First-principles data

Formula  System  Theory  Remark  Minimum segregation energy over all sites, relative to a substitutional site in bulk Mo (negative if bound) [eV]
Ni at the bcc Mo Σ9 (221)[1-10] symmetric tilt GB  one solute atom per 0.89 nm²  PBEsol  the same calculation in r2SCAN missed its lab check  -1.88